DFT results

| formula | theory | BSE-calculated cross-section σ at the first peak of the carbon K-edge NEXAFS spectrum [Mb] |
|---|---|---|
| dry ice (carbon dioxide) | the Bethe-Salpeter equation for an X-ray absorption spectrum (on r²SCAN's bands) | 17.7 |